First-principles data

Task: estimate the r²SCAN on HSE06 geometries result for V_{La}–Si_{La} in hexagonal lanthanum(III) oxide (charge -1, spin 1/2, about C1 symmetry, nucleus: La with 7 O at 2.26 to 2.93 Å, 2.51 Å from the atom with the most spin) (remark: this charge is never the stable one; the isotropic part lacks core polarization).
Answer: isotropic hyperfine constant a_iso of ¹³⁹La -15.8 MHz and b(¹³⁹La) (A∥ = a_iso + 2b) 2.41 MHz